DFT results

compound  theory  ideal work of separation [J m⁻²]  smallest cross-interface atomic separation [Å]  contact potential difference Φ(film) − Φ(substrate) [eV]
Pm-3m ErMg(111) on Fm-3m Cu(111), fit 2  r²SCAN+rVV10  2.61  2.47  -2.10